Computed values

According to DFT (r2SCAN), Cs2LiH3 [Cmcm, no. 63] has a minimum Li–H interatomic distance of 1.94 Å and a minimum Cs–H interatomic distance of 3.05 Å.

At the DFT (r2SCAN) level, ScPd6Zn5 [Cmmm] shows a free-carrier plasma energy without interband screening of 5.18 eV, a minimum unscreened ħω_p over polarizations of 4.03 eV, a lowest-energy plasmon of 11.48 eV, a −ε′/ε″ (633 nm) of 0.24, a solar absorptance at zero transmittance of 38 % and a luminous transmittance T_lum for a 10 nm thin film of 29 %.

According to DFT (r2SCAN), Mg3Rh3Sn [R-3m, no. 166] has a Drude plasma frequency of 3.64 eV, a root-mean-square Fermi velocity of 7.72 ×10⁵ m/s, a resistivity–mean free path product (ρλ) of 29.9 ×10⁻¹⁶ Ω m², a lowest plasma frequency ω_p of 3.37 eV, a maximum plasma frequency of 3.77 eV and a ρ_0λ along the best axis of 26.8 ×10⁻¹⁶ Ω m².

According to DFT (r2SCAN), Y2MgRh4Ga3 [P-4m2, no. 115] has an ε_1 at 633 nm of -3.3 and an ε_2 at 633 nm of 19.